compound, space group, theory, result
CsRb2CdF5, "Immm, no. 71", DFT (r2SCAN), lattice constant a 4.407 Å; lattice constant b 6.518 Å; lattice constant c 13.13 Å; density 4.503 g/cm³; mean distance to the nearest neighbour 2.457 Å
KYFeCl6, P312, DFT (r2SCAN), volume 29.1 Å³/atom
In4BNSb4, "R3m, no. 160", PET-OMat-S (machine-learned potential), shear modulus (Hill average) 14.88 GPa; Young's modulus (Hill average) 40.04 GPa; elastic constant C11 52.69 GPa; elastic constant C12 30.66 GPa; elastic constant C13 35.57 GPa; elastic constant C33 99.69 GPa
YGa2, I41/amd, DFT (r2SCAN), bulk modulus 84 GPa